Calculated properties

[HSE06 on r2SCAN geometries] amorphous oxide of In and Ga in the atomic ratio 2:1, O atom (bonded to 3 In and 1 Ga at 1.87 to 2.64 Å), quenched sample no. 2, free of defects (remark: such values missed their lab check; a learned potential made the glass): quadrupole coupling C_Q of ¹⁷O = 3.35 MHz
[PBE0-D3(BJ)] the gas-phase reaction SeH(OEt) → SeH + OEt (remark: not checked against measurements): bond dissociation enthalpy at 298 K = 201.1 kJ/mol, reaction entropy at 298 K and 1 bar = 155 J/(mol K)